[HSE06 on r2SCAN geometries] amorphous 10:1:1 indium-gallium-zinc oxide, no defects introduced (remark: such values missed their lab check; a learned potential made the glass): mean size of the quadrupole coupling C_Q of ⁶⁷Zn (highest of 4 quenched samples) = 26.6 MHz, scatter (1σ) of the mean size of the quadrupole coupling C_Q of ⁶⁷Zn (over 4 quenched samples) = 4.4 MHz, mean size of the quadrupole coupling C_Q of ⁷¹Ga (mean over 4 quenched samples) = 14.3 MHz, mean size of the quadrupole coupling C_Q of ⁷¹Ga (lowest of 4 quenched samples) = 12.3 MHz, mean size of the quadrupole coupling C_Q of ⁷¹Ga (highest of 4 quenched samples) = 17.7 MHz, scatter (1σ) of the mean size of the quadrupole coupling C_Q of ⁷¹Ga (over 4 quenched samples) = 2.4 MHz